GaAlN2 [R3m, rhombohedral] was studied in r²SCAN, where its calculated band gap equals 1.0 eV.
Within optB88-vdW, NaLaRu2O6 [I-42m, tetragonal] is found to have a net spin moment of 0.3 μB/atom.
PbTiCSn [Pmm2, orthorhombic] was studied in r²SCAN+rVV10 (remark: doubtful: the average over energy may be far from the value at the Fermi level itself, and can even change the other way), where its mean density of states in a window of roughly ±0.2 eV centred on EF equals 0.561 states/eV per atom.
Within LDA, TiVO4 [P2_1/c, monoclinic] (under biaxial strain of -1.5% in the (001) plane, other dimensions fixed) is found to have a mean density of states in a window of roughly ±0.4 eV centred on EF of 0.432 states/eV per atom, a degree of spin polarisation around EF of 84.50 % and a maximum spin magnetic moment on a single atom of 1.020 Bohr magnetons.
NaMo6Se8 [R-3, rhombohedral] ((0001) plane strained biaxially by -1.2%) was studied in GFN1-xTB (tight binding), where its mean density of states in a window of roughly ±0.4 eV centred on EF equals 0.854 states/eV per atom, its E_strain equals 1.256 meV atom⁻¹ and its mean biaxial stress (tension positive) equals -1.232 GPa.
hcp Cu (9 GPa) was studied in EAM (force field) (remark: without LO-TO splitting), where its highest phonon wavenumber at q = 0 (without LO–TO splitting) equals 262 1/cm.
ZrMoN2 [R-3m, rhombohedral] was studied in LDA, where its mean density of states in a window of roughly ±0.2 eV centred on EF equals 0.533 states/eV per atom and its average Fermi velocity equals 4.860 10⁵ m/s.
Within PBEsol, Mg4SnGeSi2N8 [P1, triclinic] (uniaxial strain ∥ [001]: +1%) is found to have a maximum first-shell N–neighbour separation r_max of 2.119 Å and a mean lateral strain ε_lat of -0.334 %.
HfNb4N5 [Immm, orthorhombic] was studied in PBE+SOC, where its mean density of states in a window of roughly ±0.2 eV centred on EF equals 0.345 states/eV per atom.
Within rev-vdW-DF2, GaB2N2P [Cm, monoclinic] is found to have an E_f of -0.4 eV per atom.
Cd2SeTe [Pmn2_1, orthorhombic] (shear strain of +6.75% between the [001] and [100] directions) was studied in HSE06@PBE, where its calculated band gap equals 1.0 eV.
Within PBE, Hf4Mo2BN [P-3m1, trigonal] (16 GPa) is found to have a cell parameter a of 3.108 Å, a c lattice constant of 14.16 Å, a theoretical density of 13.04 g/cc, a mean nearest-neighbour (NN) spacing of 2.399 Å, a shortest center-to-vertex distance in the B coordination polyhedron of 2.306 Å and a maximum first-shell B–neighbour separation r_max of 2.306 Å.
Within PET-OMat-S (machine-learned potential), Sc3AlN [Pm-3m, cubic] (remark: without LO-TO splitting) is found to have a highest phonon wavenumber at q = 0 (without LO–TO splitting) of 496 1/cm.
FePtNi2 [Pmmm, orthorhombic] ((001) plane strained biaxially by -0.8%) was studied in MACE-MPA-0 (machine-learned potential), where its E_strain equals 1.690 meV atom⁻¹ and its mean biaxial stress (tension positive) equals -2.693 GPa.
Within revPBE, Pd3Au [Pm-3m, cubic] (at the lattice parameters of Cu3Au) is found to have an average Fermi velocity of 3.496 10⁵ m/s.
NbSTe [P-3m1, trigonal] was studied in WC, where its mean density of states in a window of roughly ±0.2 eV centred on EF equals 0.595 states/eV per atom.